We ran rev-vdW-DF2 on the reaction Rh(MeCp)(chd)* → Rh(MeCp)* + chd* on Rh(211) precovered with 7.9 O per nm² (1.78 nm² cell, chd: 1,3-cyclohexadiene) (remark: this method missed its lab check on clean surfaces' barriers; the barrier may be too high, as the path starts above the reactants' lowest state; the surface itself rearranges; the layer rearranges into a higher form than its reference, and a lower one may exist) and found that its apparent activation barrier, referenced to the gas-phase reactant is -0.26 eV.